Task: estimate the DFT (r2SCAN) result for SnPd6La (space group P4/mmm).
Answer: colour CIELAB (L*) 79, colour CIELAB (a*) 2, colour CIELAB (b*) 1 and colour CIELAB (C*) 2

Q: What does DFT (r2SCAN) give for Ba3Pd3Ga8 (space group Immm)?
A: The colour CIELAB (L*) is 80, the colour CIELAB (a*) is 0.00, the colour CIELAB (b*) is 4 and the colour CIELAB (C*) is 4.

Task: estimate the DFT (r2SCAN) result for Hf3ZrAl8 (space group R3m).
Answer: colour CIELAB (L*) 82, colour CIELAB (a*) -1, colour CIELAB (b*) 1 and colour CIELAB (C*) 1

Task: estimate the DFT (r2SCAN) result for ZnAg4Y5 (space group P4/mmm).
Answer: colour CIELAB (L*) 73, colour CIELAB (a*) 2, colour CIELAB (b*) 10 and colour CIELAB (C*) 10

Task: estimate the DFT (r2SCAN) result for Sn3AlPd4La2 (space group P-4m2).
Answer: colour CIELAB (L*) 77, colour CIELAB (a*) -3, colour CIELAB (b*) 14 and colour CIELAB (C*) 15

Task: estimate the DFT (r2SCAN) result for Ag6Pd2Mg (space group C2/m).
Answer: colour CIELAB (L*) 83, colour CIELAB (a*) 6, colour CIELAB (b*) 8 and colour CIELAB (C*) 11

Task: estimate the DFT (r2SCAN) result for Ga4Rh5Ge (space group P4/mmm).
Answer: colour CIELAB (L*) 75, colour CIELAB (a*) 1, colour CIELAB (b*) 0.00 and colour CIELAB (C*) 1

Task: estimate the DFT (r2SCAN) result for AuCoTe2 (space group R-3m).
Answer: colour CIELAB (L*) 70, colour CIELAB (a*) 3, colour CIELAB (b*) 4 and colour CIELAB (C*) 5

Q: What does r2SCAN+rVV10 give for InSb4Te7 (space group P-3m1)?
A: The colour CIELAB (L*) is 86, the colour CIELAB (a*) is -1, the colour CIELAB (b*) is -4 and the colour CIELAB (C*) is 4.

Task: estimate the DFT (r2SCAN) result for CoFeHf (space group Imma).
Answer: colour CIELAB (L*) 81, colour CIELAB (a*) 0.00, colour CIELAB (b*) 2 and colour CIELAB (C*) 2

Q: What does DFT (r2SCAN) give for TiRhBiO6 (space group P312)?
A: The colour CIELAB (L*) is 51, the colour CIELAB (a*) is -5, the colour CIELAB (b*) is -9 and the colour CIELAB (C*) is 10.

Task: estimate the DFT (r2SCAN) result for GaCoV2 (space group P4/mmm).
Answer: colour CIELAB (L*) 80, colour CIELAB (a*) 2, colour CIELAB (b*) -1 and colour CIELAB (C*) 2